Calculated properties

Within DFT-HSE06, a K(La) center in monoclinic La2Fe2Al2C (C2/m, No. 12) (1 in 8) is found to have a substitution energy E_sub of 3.44 eV.
A Ga(Si) center (site 1 of 9) in monoclinic ordered Sn0.0625Ge0.375Si0.5625 (Pm, No. 6) (1 in 18) was studied in DFT-HSE06, where its theoretical widest band gap in the vicinity of the Fermi level equals 0.525 eV and its theoretical HOMO-LUMO gap equals 0.000 eV.
A (110)-oriented surface of tetragonal Ir3Rh2 (I4/mmm, No. 139) (7.6 Å film) was studied in vdW-DF (remark: doubtful: it includes the strain energy of another functional's geometry), where its surface energy σ equals 2.65 J/m².
A neutral Fe(Sc) center in cubic ScTaFe4 (F-43m, No. 216) (24-atom cell) was studied in DFT-r2SCAN, where its density of states within about 0.4 eV of the Fermi energy equals 0.558 states/eV per atom, its near-EF spin polarization equals -5.01 %, its net spin magnetisation per cell equals 34.27 μB and its largest atomic spin magnetic moment equals 3.125 μB.
Within MACE-MPA-0 (machine-learned potential), a neutral O vacancy (next to 2 Mg and 2 Ti) in MgTiO3 (P-1) (30-atom cell, from the pure elements) is found to have an E_f of 6.09 eV.
A Sb(Si) center in orthorhombic barium orthosilicate (Pnma, No. 62) (1 in 4) was studied in DFT-r2SCAN, where its net spin magnetisation per cell equals 1 μB and its largest atomic spin magnetic moment equals 0.241 μB.
Hg substituting for Zn in Zn3Si3WO12 (R3) (1 in 6) was studied in DFT-HSE06, where its unit cell dimension a equals 10.98 Å, its lattice constant c equals 7.456 Å, its average bond length at the dopant site (4 nearest neighbors) equals 2.236 Å and its per-atom volume change ΔV/V0 equals 1.814 %.
A (10-10)-oriented surface of hexagonal AuIn (P6_3/mmc, No. 194) (7.4 Å film) was studied in DFT (LDA) (remark: doubtful: it includes the strain energy of another functional's geometry), where its surface energy σ equals 0.95 J/m².